Formula, Space group, System, Theory, Remark, Result, expt.
ScOBr, -, "neutral oxygen vacancy in a sheet, cell size N_atoms = 24", HSE06 hybrid DFT, -, EA 3.51 eV, -
palladium selenide Pd₅Se₄, "P2₁/c, monoclinic", -, r2SCAN meta-GGA, -, E_form -0.33 eV/atom, -
In3Ga2Sn2, C2/m, "(110) surface, 9.1 Å film", OFR2, doubtful: it includes the strain energy of another functional's geometry, specific surface energy 0.40 J/m^2, -
intermetallic PtCuAl₆, "Pmmm, orthorhombic", "silicon at the aluminum position (site 1 of 3), on 1 of 24 sublattice sites", optB88-vdW, -, mean density of states in a window of roughly ±0.4 eV centred on EF 0.340 states/eV per atom, -
hafnium zirconium nitride Hf₃Zr₄N₇, "R3, rhombohedral", "neutral zirconium vacancy (site 1 of 2), 28 atoms per supercell, pure elements as reference", mBEEF, doubtful: it includes the strain energy of another functional's geometry, formation enthalpy 1.65 eV, -
Nb3Ru, Pm-3n, "neutral Ru vacancy, 32-atom cell", r2SCAN meta-GGA, -, mean density of states in a window of roughly ±0.4 eV centred on EF 0.806 states/eV per atom, -
La₅CS₄, -, "(110) film, slab thickness ca. 13 Å, Miller indices {210} in the underlying cubic lattice, Y substitution at the outermost La positions", DFT (PBEsol), -, mean density of states in a window of roughly ±0.2 eV centred on EF 0.433 states/eV per atom, -
lead fluoride PbF₃, "Fm3̄m, cubic", "(001)-oriented surface, slab thickness = 4.5 Å", DFT (PBEsol), -, valence band maximum below the vacuum level 8.26 eV, -
intermetallic Rh₃Ga₅, "P1̄, triclinic", -, r2SCAN meta-GGA, -, cell parameter a 4.970 angstrom; b 6.645 angstrom; lattice constant c 7.896 angstrom, -
Ag₂SiSe₃ (010), "Cmc2₁, orthorhombic", slab thickness = 10.8 Å, DFT-LDA, -, valence band maximum below the vacuum level 5.57 eV, -
Bi₂SSe₂, "R3m, rhombohedral", "sheet, 1L", HSE06+D3, doubtful, EA 5.18 eV, -
intermetallic TaNb₆ (100), "I4/mmm, tetragonal", slab thickness = 6.5 Å, r2SCAN meta-GGA, "doubtful: the cells may differ in a second way, such as a distortion that only some of them made, so their differences needn't come from the stated change", mean density of states in a window of roughly ±0.2 eV centred on EF 1.198 states/eV per atom, -
intermetallic Zr₂TiCu, "P4/mmm, tetragonal", -, DFT (PBEsol), -, softest optical mode frequency at q = 0 (negative if unstable) 115.2 cm-1, -
BaSr2Mn2Si4O14, C2, -, HSE06 hybrid DFT, -, magnetic moment per atom 0.35 μB/atom, -
intermetallic YTiIr₂Al (100), "I4̄m2, tetragonal", slab thickness = 4.0 Å, r²SCAN+SOC, -, specific surface energy 1.77 J/m^2, -
barium tin nitride Ba₃SnN, "P6₃/mmc, hexagonal", "(112̄0)-oriented surface, slab thickness = 7.6 Å", r2SCAN meta-GGA, -, mean density of states in a window of roughly ±0.2 eV centred on EF 0.970 states/eV per atom, -
BaSrBiAt, R3m, "(11-20) surface, 5.0 Å film", HSE06 hybrid DFT, -, EA 2.39 eV, -
Sc₅SbSe₄, "Immm, orthorhombic", -, MACE-MPA-0 (machine-learned potential), -, bulk elastic modulus 68 GPa, -
InGaNAs, "Pmm2, orthorhombic", "neutral gallium vacancy, 32 atoms per supercell, pure elements as reference", MACE-MPA-0 (machine-learned potential), doubtful: it relaxed to a cell whose proportions differ from the given one's by over 8%, formation enthalpy 1.89 eV, -
intermetallic Ta₂W₃Mo₄ (112̄0), "P3̄m1, trigonal", slab thickness = 4.5 Å, HSE06 hybrid DFT, -, theoretical energy gap 0.00 eV, -
Mg₄La₆BC, "C2/m, monoclinic", -, SevenNet-0 (machine-learned potential), -, highest phonon frequency at q = 0 for the cell used in the calculation 336.1 cm-1; mixing energy relative to Mg₂La₃C and Mg₂La₃B in the Cmmm structure -4.976 meV atom⁻¹, -
BaTiO3, C2221, "Ni substituting for Ti (site 1 of 2), 1 in 6", HSE06 hybrid DFT, -, theoretical largest gap near EF 2.255 eV; theoretical electronic gap between occupied and empty levels 2.255 eV, BaTiO3 (P4mm): band gap = 3.3 eV (n-type)
BPSe₄, "P222, orthorhombic", "arsenic at the selenium position (site 1 of 2), on 1 of 32 sublattice sites", TM, doubtful: it includes the strain energy of another functional's geometry, substitution energy E_sub 0.96 eV, -
Pb5Sn3SeTe7, Cm, "neutral Pb vacancy (site 2 of 5), 48-atom cell, from the pure elements", r2SCAN meta-GGA, -, formation enthalpy 1.54 eV, -
Ba2Sr2P2O, I4/mmm, "(100) surface, 7.2 Å film", SG4, -, electron work function 2.41 eV, -
Cs₃SO₄F, "P4̄3m, cubic", -, DD-PBE0, -, theoretical energy gap 8.54 eV, -
PdAg3, P63/mmc, "(0001) surface, 11.6 Å film", r2SCAN meta-GGA, -, specific surface energy 1.03 J/m^2, -
ordered IrIn₀.₂Al₀.₈ (101), "P4/mmm, tetragonal", slab thickness = 8.8 Å, r2SCAN meta-GGA, -, specific surface energy 2.64 J/m^2, -
cadmium tin oxide Cd₂SnO₄, "Pbam, orthorhombic", "chromium at the tin position, on 1 of 4 sublattice sites", DD-r²SCANH, "doubtful: the run may have ended in a false, metastable or unconverged electronic or spin state", theoretical largest gap near EF 1.549 eV; theoretical electronic gap between occupied and empty levels 0.000 eV; maximum site-projected spin moment 2.417 μ_B, -
intermetallic Y₅NiPb₃, "P6₃/mcm, hexagonal", -, optB88-vdW, -, mean density of states in a window of roughly ±0.4 eV centred on EF 0.764 states/eV per atom, -
yttrium ruthenium selenide Y₄RuSe₃, "Cmmm, orthorhombic", -, vdW-DF, -, mean density of states in a window of roughly ±0.4 eV centred on EF 0.539 states/eV per atom, -
PbGeAs₄Te₈, "Cm, monoclinic", -, rev-vdW-DF2, -, average volume per atom 29.2 Å3/atom, -